r2SCAN gives Ti₆SnBi (No. 200) an absorptive part of the interband relative permittivity at 0.5 eV of 39, an absorptive part of the interband relative permittivity at 0.75 eV of 46, an absorptive part of the interband relative permittivity at 1 eV of 37, an absorptive part of the interband relative permittivity at 1.25 eV of 30, an absorptive part of the interband relative permittivity at 1.5 eV of 27 and an absorptive part of the interband relative permittivity at 2 eV of 22.
r2SCAN predicts that Ag₅Ga₂ (No. 15) has an absorptive part of the interband relative permittivity at 0.5 eV of 109, an absorptive part of the interband relative permittivity at 0.75 eV of 72, an absorptive part of the interband relative permittivity at 1 eV of 42, an absorptive part of the interband relative permittivity at 1.25 eV of 28, an absorptive part of the interband relative permittivity at 1.5 eV of 23 and an absorptive part of the interband relative permittivity at 2 eV of 15.
r2SCAN gives Mg2Ni3Rh (P63/mmc) an absorptive part of the interband relative permittivity at 3 eV of 12 and an absorptive part of the interband relative permittivity at 5 eV of 7.4.
r2SCAN gives Sr2Pd4ZnAs3 (P-4m2) an absorptive part of the interband relative permittivity at 3 eV of 5.6 and an absorptive part of the interband relative permittivity at 5 eV of 5.8.
r2SCAN gives Sc₆P₅Se (No. 12) an absorptive part of the interband relative permittivity at 0.5 eV of 0.31, an absorptive part of the interband relative permittivity at 0.75 eV of 0.11, an absorptive part of the interband relative permittivity at 1 eV of 1.7, an absorptive part of the interband relative permittivity at 1.25 eV of 4.9, an absorptive part of the interband relative permittivity at 1.5 eV of 9.0 and an absorptive part of the interband relative permittivity at 2 eV of 10.
r2SCAN predicts that Sc₂Cu₂Si₃ (No. 63) has an absorptive part of the interband relative permittivity at 0.5 eV of 33, an absorptive part of the interband relative permittivity at 0.75 eV of 27, an absorptive part of the interband relative permittivity at 1 eV of 25, an absorptive part of the interband relative permittivity at 1.25 eV of 28, an absorptive part of the interband relative permittivity at 1.5 eV of 24 and an absorptive part of the interband relative permittivity at 2 eV of 23.
r2SCAN predicts that CaCu₂In (No. 51) has an absorptive part of the interband relative permittivity at 0.5 eV of 66, an absorptive part of the interband relative permittivity at 0.75 eV of 53, an absorptive part of the interband relative permittivity at 1 eV of 41, an absorptive part of the interband relative permittivity at 1.25 eV of 21, an absorptive part of the interband relative permittivity at 1.5 eV of 14 and an absorptive part of the interband relative permittivity at 2 eV of 13.
r2SCAN predicts that LaIr₂Al₃ (No. 63) has an absorptive part of the interband relative permittivity at 3 eV of 8.1 and an absorptive part of the interband relative permittivity at 5 eV of 8.7.
r2SCAN gives Ca₂Ir₂Si₂B (No. 12) an absorptive part of the interband relative permittivity at 0.5 eV of 21, an absorptive part of the interband relative permittivity at 0.75 eV of 23, an absorptive part of the interband relative permittivity at 1 eV of 22, an absorptive part of the interband relative permittivity at 1.25 eV of 16, an absorptive part of the interband relative permittivity at 1.5 eV of 15 and an absorptive part of the interband relative permittivity at 2 eV of 11.
r2SCAN gives Ca2Ni12P7 (P-6) an absorptive part of the interband relative permittivity at 3 eV of 8.5 and an absorptive part of the interband relative permittivity at 5 eV of 6.7.
r2SCAN gives ZrZn2Sn (P4/mmm) an absorptive part of the interband relative permittivity at 3 eV of 20 and an absorptive part of the interband relative permittivity at 5 eV of 12.
r2SCAN+rVV10 gives Ba₂Ag₃BiSb₄ (No. 115) an absorptive part of the interband relative permittivity at 3 eV of 13 and an absorptive part of the interband relative permittivity at 5 eV of 6.5.
r2SCAN gives Zr2Cd (I4/mmm) an absorptive part of the interband relative permittivity at 3 eV of 14 and an absorptive part of the interband relative permittivity at 5 eV of 7.0.
r2SCAN gives Sc3RuPd2Ge3 (Amm2) an absorptive part of the interband relative permittivity at 0.5 eV of 50, an absorptive part of the interband relative permittivity at 0.75 eV of 28, an absorptive part of the interband relative permittivity at 1 eV of 23, an absorptive part of the interband relative permittivity at 1.25 eV of 16, an absorptive part of the interband relative permittivity at 1.5 eV of 15 and an absorptive part of the interband relative permittivity at 2 eV of 18.
r2SCAN gives W₂CoRh (No. 139) an absorptive part of the interband relative permittivity at 0.5 eV of 53, an absorptive part of the interband relative permittivity at 0.75 eV of 52, an absorptive part of the interband relative permittivity at 1 eV of 47, an absorptive part of the interband relative permittivity at 1.25 eV of 46, an absorptive part of the interband relative permittivity at 1.5 eV of 46 and an absorptive part of the interband relative permittivity at 2 eV of 37.
r2SCAN gives NiRh₂Zn₈ (No. 71) an absorptive part of the interband relative permittivity at 0.5 eV of 72, an absorptive part of the interband relative permittivity at 0.75 eV of 60, an absorptive part of the interband relative permittivity at 1 eV of 31, an absorptive part of the interband relative permittivity at 1.25 eV of 21, an absorptive part of the interband relative permittivity at 1.5 eV of 20 and an absorptive part of the interband relative permittivity at 2 eV of 19.
r2SCAN predicts that La₂PdGa₃ (No. 194) has an absorptive part of the interband relative permittivity at 3 eV of 13 and an absorptive part of the interband relative permittivity at 5 eV of 9.1.
r2SCAN gives FeB-type HfSi an absorptive part of the interband relative permittivity at 0.5 eV of 61, an absorptive part of the interband relative permittivity at 0.75 eV of 50, an absorptive part of the interband relative permittivity at 1 eV of 39, an absorptive part of the interband relative permittivity at 1.25 eV of 32, an absorptive part of the interband relative permittivity at 1.5 eV of 26 and an absorptive part of the interband relative permittivity at 2 eV of 19.
r2SCAN+rVV10 predicts that Cs2HgF (C2/m) has an absorptive part of the interband relative permittivity at 3 eV of 0.95 and an absorptive part of the interband relative permittivity at 5 eV of 1.5.
r2SCAN gives ordered YMg₀.₈Zn₀.₂ (No. 123) an absorptive part of the interband relative permittivity at 3 eV of 11 and an absorptive part of the interband relative permittivity at 5 eV of 5.1.
r2SCAN+rVV10 predicts that Sc₂SbTe (No. 123) has an absorptive part of the interband relative permittivity at 0.5 eV of 6.1, an absorptive part of the interband relative permittivity at 0.75 eV of 6.8, an absorptive part of the interband relative permittivity at 1 eV of 6.6, an absorptive part of the interband relative permittivity at 1.25 eV of 7.0, an absorptive part of the interband relative permittivity at 1.5 eV of 7.9 and an absorptive part of the interband relative permittivity at 2 eV of 8.7.
r2SCAN gives Na4HgTl3 (P-4m2) an absorptive part of the interband relative permittivity at 0.5 eV of 54, an absorptive part of the interband relative permittivity at 0.75 eV of 36, an absorptive part of the interband relative permittivity at 1 eV of 24, an absorptive part of the interband relative permittivity at 1.25 eV of 26, an absorptive part of the interband relative permittivity at 1.5 eV of 33 and an absorptive part of the interband relative permittivity at 2 eV of 28.
r2SCAN gives Nb₂W₃Mo₄ (No. 164) an absorptive part of the interband relative permittivity at 3 eV of 23 and an absorptive part of the interband relative permittivity at 5 eV of 24.
r2SCAN gives Y₂Zn₆Al (No. 12) an absorptive part of the interband relative permittivity at 3 eV of 15 and an absorptive part of the interband relative permittivity at 5 eV of 6.3.